Calculated properties

Q: What does DFT (r2SCAN) give for SiO₂ in P3₁21 (alpha-quartz, hydrostatic tensile loading) (remark: the structure may change to another form before the highest stress)?
A: The d(Si–O) of the most stretched bond at mean linear strain ε = 4% is 1.622 Å, the d(Si–O) of the most stretched bond at mean linear strain ε = 4.2% is 1.625 Å, the d(Si–O) of the most stretched bond at mean linear strain ε = 4.5% is 1.628 Å, the d(Si–O) of the most stretched bond at mean linear strain ε = 5% is 1.634 Å, the d(Si–O) of the most stretched bond at mean linear strain ε = 6% is 1.646 Å and the d(Si–O) of the most stretched bond at mean linear strain ε = 8% is 1.671 Å.